Sc2Ir5NiB2 (P4/mbm): calculated and measured properties

Lattice constant c. Calculations give 3.026 Å with PBE. In the lab it is 3.095 Å (298 K).

Lattice constant a. Calculations give 9.378 Å with PBE. In the lab it is 9.221 Å (298 K).